First-principles data

proton bound to O at the head-to-tail 90° domain wall on (011) in polar orthorhombic (Pca21) HfO2, a twin that exchanges b and c, by the operation (a,c,b), charge +1, defect at (0.25, 0.75, 0.75) of the non-polar parent's cell, 3-fold O site, one defect per 74 Å² of wall / r2SCAN+rVV10 (remark: not checked against measurements; the periodic cell distorts the wall's potential step; uncorrected for its images' field, which can attract the wall) / magnitude of ΔE between the domains on either side of the wall 0.000 eV
S dopant on the N sublattice at the (10-10)-plane 180° domain wall in wurtzite AlN, zigzag IDB*, defect charge +1 e, 1 defect/93 Å² of domain wall / LDA on r2SCAN+rVV10 geometries (remark: not checked against measurements; uncorrected for its images' field, which can attract the wall) / magnitude of ΔE between the domains on either side of the wall 0.000 eV